Pt2Pd2Mg [Immm, #71]
functional: optPBE-vdW
atomic volume: 15.8 Å³ per atom

MgVGe [P4/nmm]
functional: r2SCAN+SOC
ΔHf: -0.30 eV atom⁻¹

Ga4CO4 [I-4]
functional: GGA-PBEsol
atomic volume: 13.0 Å³ per atom

Ba2CdSb2 [Cmc21, #36]
functional: SevenNet-0 (machine-learned potential)
bulk elastic modulus: 25 GPa

ordered AgGaS1.5Se0.5 [C2, #5]
functional: HSE
minimum optical phonon frequency ω_min at the Γ point (imaginary modes negative): 35.18 cm⁻¹

TiPt2Cu [I4/mmm, #139]
functional: r²SCAN
atomic volume: 14.2 Å³ per atom

Cr5Al4Si [P4/mmm, #123]
functional: GGA-PBEsol
transverse sound velocity vt of the polycrystalline aggregate: 4.241 km s⁻¹
Debye temperature from elastic constants: 594.4 K

Zr2AgAl [P4/mmm, #123], +1.5% axial strain along [110] at fixed cross-section
functional: r2SCAN+SOC
avg. Fermi velocity vF: 3.552 10⁵ m/s
energy relative to the unstrained structure: 2.162 meV/atom
uniaxial stress σ (positive in tension): 2.320 GPa

CsRb3Cu2O4 [Amm2]
functional: r²SCAN
largest on-site spin moment: 0.417 μB

δ-Al3Ni2, +1.5% shear deformation between [0001] and [11-20]
functional: MEAM (force field)
energy relative to the unstrained structure: 0.405 meV/atom
shearing stress (τ): 0.612 GPa

TiHf2Nb3C3 [R3, #146], in the TiTa2Nb3C3 lattice
functional: LDA
electronic density of states near the Fermi level (within about 0.2 eV): 0.883 states/eV per atom

PbZn3Se3Te [P3m1, #156]
functional: LDA
atomic volume: 25.5 Å³ per atom